Computed values

Compound; Symmetry; System; Theory; r_min(Ba–S), charge state q = 0 [Å]; Distance of the Ba atom from the lattice site, charge 0 [Å]
triclinic Ge₄Se₃S; P1̄, #2; Ba_Ge, ordered alloy, host site 2i (neighbors: 1 × S, 2 × Se, ⟨d⟩ = 2.53 Å); HSE06 hybrid DFT; 3.10; 0.57